Simulation summary

1. rhombohedral In4Al3Sb7 (space group R3m), +3% biaxial strain in the (0001) plane, other dimensions held: MACE-MPA-0 (machine-learned potential) energy relative to the unstrained cell 18.00 meV/atom, mean in-plane stress, positive in tension 2.692 GPa
2. Si7Ge2Sn5 (space group R3m), -0.8% biaxial strain in the (10-10) plane: PET-OMat-S (machine-learned potential) energy relative to the unstrained cell 1.360 meV/atom, mean in-plane stress, positive in tension -1.026 GPa
3. SrMg2Hg6 (space group Immm), +2.4% biaxial strain in the (001) plane: PET-OMAD-S (machine-learned potential) (remark: doubtful: it relaxed to a cell whose proportions differ from the given one's by over 8%) energy relative to the unstrained cell 3.900 meV/atom, mean in-plane stress, positive in tension 1.043 GPa
4. Cd2SeTe (space group P3m1), +1.5% shear strain between [0001] and [11-20]: DFT-r2SCAN energy relative to the unstrained cell 0.268 meV/atom, shear stress 0.179 GPa
5. Ni2Al3 (space group I4/mmm), +1.2% uniaxial strain along [100]: MEAM (force field) energy relative to the unstrained cell 0.086 meV/atom, uniaxial stress, positive in tension 0.209 GPa
6. orthorhombic Mg2PdO3 (space group Immm), +6.75% shear strain between [100] and [010]: MACE-MPA-0 (machine-learned potential) energy relative to the unstrained cell 10.16 meV/atom, shear stress 4.717 GPa
7. trigonal Sb2Te3 (space group P-3m1), +3% uniaxial strain along [1-100]: rev-vdW-DF2 energy relative to the unstrained cell 4.529 meV/atom, uniaxial stress, positive in tension 1.455 GPa
8. rhombohedral Pb2ScBiO6 (space group R-3), +0.75% uniaxial strain along [0001]: SevenNet-l3i5+D3(BJ) (machine-learned potential) energy relative to the unstrained cell 0.334 meV/atom, uniaxial stress, positive in tension 0.989 GPa
9. powellite (CaMoO4), -0.8% biaxial strain in the (100) plane: DFT-PBEsol energy relative to the unstrained cell 0.835 meV/atom, mean in-plane stress, positive in tension -1.036 GPa
10. Ag2HgGeSOTe2 (space group P1), -1% biaxial strain in the (001) plane: DFT-PBEsol energy relative to the unstrained cell 0.708 meV/atom, mean in-plane stress, positive in tension -0.431 GPa
11. tetragonal Fe3Co3Ni (space group I4mm), +2.4% biaxial strain in the (110) plane, other dimensions held: SevenNet-l3i5 (machine-learned potential) (remark: doubtful: it relaxed to a cell whose proportions differ from the given one's by over 8%) energy relative to the unstrained cell 29.02 meV/atom, mean in-plane stress, positive in tension 15.80 GPa
12. monoclinic NaGaCr2O8 (space group C2/m), +3.6% biaxial strain in the (100) plane, other dimensions held: DFT-PBEsol energy relative to the unstrained cell 10.91 meV/atom, mean in-plane stress, positive in tension 3.656 GPa
13. PtPd2Al (space group Fmmm), +2% uniaxial strain along [100], other dimensions held: EAM (force field) (remark: doubtful) energy relative to the unstrained cell 4.263 meV/atom, uniaxial stress, positive in tension 4.461 GPa
14. trigonal Hg5ZnS2Te4 (space group P3m1), +1% uniaxial strain along [1-100]: PET-OMat-S (machine-learned potential) energy relative to the unstrained cell 0.445 meV/atom, uniaxial stress, positive in tension 0.417 GPa
15. double perovskite Sr2AlNbO6, +3.6% uniaxial strain along [111], other dimensions held: PET-OMAD-S (machine-learned potential) energy relative to the unstrained cell 14.33 meV/atom, uniaxial stress, positive in tension 10.55 GPa
16. triclinic In3Ga3NP4As (space group P1), -0.75% biaxial strain in the (010) plane: PET-OMAD-S+D3(BJ) (machine-learned potential) energy relative to the unstrained cell 1.053 meV/atom, mean in-plane stress, positive in tension -1.074 GPa
17. orthorhombic ScTe2 (space group Immm), +1.5% uniaxial strain along [010]: DFT-r2SCAN (remark: doubtful) energy relative to the unstrained cell 1.891 meV/atom
18. sigma-Ta2Al (space group P42/mnm), +0.5% uniaxial strain along [100]: EAM (force field) energy relative to the unstrained cell 0.211 meV/atom, uniaxial stress, positive in tension 0.744 GPa
19. hexagonal NaBeAs (space group P63/mmc), +2% biaxial strain in the (10-10) plane: PET-OMAD-S (machine-learned potential) energy relative to the unstrained cell 4.779 meV/atom, mean in-plane stress, positive in tension 1.980 GPa
20. tetragonal Mn3FeAl4 (space group P4/mmm), -4.5% uniaxial strain along [001], other dimensions held: PET-OMat-S (machine-learned potential) (remark: doubtful: it relaxed to a cell whose proportions differ from the given one's by over 8%) energy relative to the unstrained cell 10.49 meV/atom, uniaxial stress, positive in tension -5.228 GPa
21. tetragonal Mn3Fe3Co2Ni2 (space group P4mm), -1.5% biaxial strain in the (001) plane: MEAM (force field) energy relative to the unstrained cell 3.385 meV/atom, mean in-plane stress, positive in tension -3.226 GPa
22. In2Ga3N5 (space group R3m), +1% uniaxial strain along [11-20], other dimensions held: DFT-r2SCAN energy relative to the unstrained cell 1.044 meV/atom, uniaxial stress, positive in tension 2.791 GPa
23. Sc5RhPd4 (space group P4/mmm), +1% biaxial strain in the (100) plane: DFT-PBEsol (remark: doubtful) energy relative to the unstrained cell 2.165 meV/atom
24. Ag3PS4 (space group Pmn21), -3.6% uniaxial strain along [010]: PET-OMat-S+D3(BJ) (machine-learned potential) energy relative to the unstrained cell 4.588 meV/atom, uniaxial stress, positive in tension -1.875 GPa